Calculated properties

Within HSE06, As on N's site next to Mg on Ga's site in wurtzite GaN [P63mc] (charge 0, spin 1/2, about C3v symmetry, nucleus: Ga with 4 N at 1.93 to 2.00 Å, 4.88 Å from the atom with the most spin, mean of 3 alike) is found to have a CQ(⁶⁹Ga) of 11.8 MHz, a nuclear quadrupole coupling asymmetry η of 0.54, an integrated spin magnetization in the atom's Voronoi volume of 0.004 electrons, a p-orbital spin population in the atom's PAW sphere of 0.003 electrons and an atomic d spin population ρd (PAW sphere) of 0.002 electrons.